First-principles data

r2SCAN+D3(BJ) run on MgV2Cl6 (C2/m) (remark: not the ground state) finished: total magnetic moment per atom = 0.67 Bohr magnetons per atom
optPBE-vdW run on Ta2NbWRu2 (Cmmm) finished: cell volume per atom = 16.4 Å³ per atom
r2SCAN+rVV10 run on Ca2IrNi (R3m) finished: cell volume per atom = 26.5 Å³ per atom
HSE06+D3(BJ) run on Ga2Se2S (Cm) finished: cell volume per atom = 21.3 Å³ per atom
DFT (PBEsol) run on Y3ScO6 (R-3), uniaxial strain ∥ [11-20]: +2% finished: calculated minimum direct band gap = 4.551 eV
DFT (PBEsol) run on MgAl2O4 spinel (Fd-3m) finished: formation enthalpy = -3.10 eV atom⁻¹; vs measured: formation enthalpy -548.76 kcal/mol (298 K)
DFT (r2SCAN) run on ordered Ga0.25Al0.75As0.25Sb0.75 (P3m1), uniaxial strain ∥ [0001]: -1.2% finished: lowest zone-centre optic mode frequency (negative when imaginary) = 43.50 cm-1
DD-PBE0 run on GaAl4As5 (I-4) finished: calculated minimum direct band gap = 2.337 eV
DFT (LDA) run on CoCuAl2 (Imm2) finished: formation enthalpy = -0.38 eV atom⁻¹
hybrid DFT (HSE06) run on Cd2Sn2As2BiSb (C2) finished: formation enthalpy = -0.09 eV atom⁻¹
TPSS run on BaSr3Pd (Pm-3m) finished: formation enthalpy = -0.22 eV atom⁻¹
PET-MAD-S 1.6 (machine-learned potential) run on Ca3PN3 (P4/mmm) (remark: without LO-TO splitting) finished: highest phonon wavenumber at q = 0 (without LO–TO splitting) = 969 cm-1
PET-OMat-S+D3(BJ) (machine-learned potential) run on Ba2SeH2 (I4/mmm), under biaxial strain of +1% in the (100) plane, other dimensions fixed finished: lowest zone-centre optic mode frequency (negative when imaginary) = 66.86 cm-1
PET-OMAD-S (machine-learned potential) run on SrCu2O2 (I41/amd), +1.5% biaxial strain in the (001) plane, other dimensions held finished: total energy per atom referenced to zero strain = 2.632 meV per atom, avg. in-plane stress (+ = tension) = 1.914 GPa
HISS run on Mn6InGaC2 (Fm-3m) finished: cell volume per atom = 15.0 Å³ per atom
HSE12s run on D03 Mn3Ga (remark: not the ground state; doubtful) finished: lowest zone-centre optic mode frequency (negative when imaginary) = 139.1 cm-1
hybrid DFT (HSE06) run on TlNbOBr4 (C2), external pressure of 2 GPa finished: calculated energy gap = 1.55 eV
HSE06+BSE run on Cs2TaSBr5 (I4mm) finished: binding energy E_bind of the lowest momentum-direct exciton = 1.498 eV
PET-OMat-S (machine-learned potential) run on PtAl5 (P-3m1) finished: Hill shear modulus = 20.23 GPa, VRH Young's modulus = 56.52 GPa, elastic stiffness constant C11 = 102.7 GPa, elastic stiffness constant C12 = 73.49 GPa, elastic stiffness constant C13 = 83.89 GPa, elastic stiffness constant C33 = 166.9 GPa
SevenNet-0 (machine-learned potential) run on Mg2CoSn (P63/mmc), uniaxial strain ∥ [11-20]: -1% finished: lowest zone-centre optic mode frequency (negative when imaginary) = 78.56 cm-1
rVV10 run on Sc2TiSiC (P4/mmm) (remark: doubtful: it includes the strain energy of another functional's geometry) finished: formation enthalpy = -0.59 eV atom⁻¹
r2SCAN+D3(BJ) run on ScCuSe2 (P-421m) finished: harmonic average of the effective mass of holes over crystal directions = 0.671 m0
hybrid DFT (HSE06) run on HgF2 (Pnma), uniaxial strain ∥ [100]: +1% finished: maximum first-shell F–neighbour separation r_max = 2.488 Å, ⟨ε⊥⟩ = -0.679 %
MACE-MPA-0 (machine-learned potential) run on MnFeNiGa (F-43m), at 2.5 GPa finished: cell volume per atom = 11.9 Å³ per atom